Ca8FeGe (P4/nmm) was studied in r2SCAN meta-GGA, where its maximum local magnetic moment equals 2.74 μB, its magnetisation μ0M equals 0.00 T, its unsigned degree of spin polarisation at EF equals 0.00 % and its energy gain of the FM state over the most stable alternative spin configuration equals -119 meV per magnetic atom. Within r2SCAN+U, Cu2O11Ta4 (P21) is found to have an atomic volume of 12.3 Å³/atom. Bi2HfO4S (P21/c) was studied in r2SCAN+rVV10, where its splitting between the lowest and next conduction bands at the conduction band minimum equals 0.52 eV, its minimum VB1–VB2 splitting over states near the VBM equals 0.00 eV, its lowest hole effective mass in any crystal direction equals 0.51 m₀, its effective hole mass mh* along the direction of largest mass equals 25.68 m₀, its energy separation between the VBM and the opposite-spin valence band edge equals 0.00 eV and its energy separation to the next band at the valence band maximum equals 0.05 eV. five-layer Aurivillius Bi4O18Sr2Ti5 (Aea2) was studied in r2SCAN+rVV10, where its bulk modulus B equals 104 GPa.